DD-r2SCAN gives a chlorine–boron defect pair (Cl_C–B_Si) in 4H-SiC (most stable geometry for each charge state) (remark: not checked against measurements) a transition level ε(2+/+) measured from the VBM of 2.27 eV, a pressure coefficient of the (+2/+1) charge transition level with respect to the valence band edge of 5 meV/GPa and a pressure dependence of the (+2/+1) level depth below EC, d(EC − ET)/dP of -2 meV/GPa. DD-RSH-CAM predicts that Au on Al's site in YAl3N4 [Cm] (an ordered alloy, on the 2a site with 4 N neighbours at a mean 1.96 Å) (remark: spin-orbit coupling matters here, and is left out; less sure for a partly filled d or f shell) has a transition level ε(3+/-) measured from the VBM of 1.29 eV, a transition level ε(3+/-) measured down from the CBM of 2.97 eV, a transition level ε(-/2-) measured from the VBM of 2.13 eV and a transition level ε(-/2-) measured down from the CBM of 2.13 eV. r2SCAN with HSE06 band edges predicts that the tantalum interstitial (Ta_i) in MgAl2O4 spinel [No. 227] (remark: a lower state may be missing; spin-orbit coupling matters here, and is left out; less sure for a partly filled d or f shell; the host's gap may be too narrow) has a transition level ε(2+/+) measured from the VBM of 5.61 eV, a transition level ε(2+/+) measured down from the CBM of 1.57 eV, a transition level ε(+/0) measured from the VBM of 6.11 eV, a donor ionization energy (+/0) of 1.07 eV, an acceptor ionization energy (0/-) of 6.91 eV and a transition level ε(0/-) measured down from the CBM of 0.28 eV. DD-r2SCAN predicts that a gallium-on-phosphorus antisite defect (Ga_P) in zinc-blende GaP (μ_tot(q = +1) = 3 μB, μ_tot(q = 0) = 2 μB) (remark: the spin is unsure) has a transition level ε(+/0) measured from the VBM of 0.44 eV and a donor ionization energy (+/0) of 1.91 eV. hybrid DFT (HSE06) gives a copper-for-lanthanum substitution (Cu_La) in hexagonal La2O3 [No. 164] (remark: less sure for a partly filled d or f shell; r2SCAN misplaces the host's 4f levels; a charge may not be stable; the host's gap may be too narrow; this method missed its lab check) an acceptor ionization energy (0/-) of 1.51 eV and a transition level ε(0/-) measured down from the CBM of 3.73 eV. DD-r2SCAN gives a hydrogen–fluorine defect pair (H_i–F_O) in alpha-Al2O3 (M_tot = 1 μ_B at q = -1, M_tot = 0 μ_B at q = -2, metastable state at q = -1) (remark: one charge is never the lowest (negative U); it has rearranged away from the named sites) a transition level ε(-/2-) measured from the VBM of 8.35 eV and a transition level ε(-/2-) measured down from the CBM of 1.80 eV. hybrid DFT (HSE06) gives the tungsten interstitial (W_i) in cubic Al8SbAs7 [No. 216] (alloy with ordered site occupancies) (remark: a lower state may be missing; spin-orbit coupling matters here, and is left out; less sure for a partly filled d or f shell; this method missed its lab check) a transition level ε(2+/+) measured from the VBM of 0.35 eV, a transition level ε(2+/+) measured down from the CBM of 1.31 eV, a transition level ε(+/0) measured from the VBM of 1.02 eV and a donor ionization energy (+/0) of 0.64 eV. DD-PBE0 on r2SCAN geometries gives an extra Zr atom in amorphous HfO2 (mean over cells' lowest sites) (remark: not checked against measurements; a learned potential made the glass; charge or spin leaves the guest in some cells) a transition level ε(4+/3+) measured from the VBM of 4.28 eV and a transition level ε(+/0) measured from the VBM of 4.90 eV.